Computed values

[r²SCAN] Na5Mn6P6 (space group Cmm2): net moment = 0.00 μB per atom
[r²SCAN] Rh12Fe3Ce (space group P4/mmm): net moment = 0.00 μB per atom
[r²SCAN] SnNiCo (space group P63/mmc): net moment = 0.00 μB per atom
[r2SCAN+U] MnNaP2O7 (space group P1): net moment = 0.00 μB per atom
[r2SCAN+rVV10] YAgTe2 (space group P-3m1): net moment = 0.00 μB per atom
[r²SCAN] YbTm2CO2 (space group P-3m1) (remark: 4f moments left out; the magnetic order is undecided): net moment = 0.02 μB per atom
[r2SCAN+U] LiFeGe2O6 (space group C2/c): net moment = 0.00 μB per atom
[r²SCAN] KRbCsP (space group F-43m): net moment = 0.00 μB per atom